DFT results

We ran LAK with a full core hole on r2SCAN geometries on an O atom (neighbours Zn at 1.96 Å (which has 5 O), In at 2.04 Å (5 O), In at 2.13 Å (6 O)) in amorphous InGaZnO₄ (defect-free cell from quench 1, reconstructed into a lower-energy geometry, 1 eV spectral smearing, energy scale anchored to the experimental peak of ZnO) (remark: not checked against measurements; a learned potential made the glass) and found that its X-ray absorption cross-section σ at O K-edge peak 1 of 2 is 0.97 Mb and its absolute height of the 2nd of 2 peaks in the oxygen K-edge absorption spectrum is 0.69 Mb.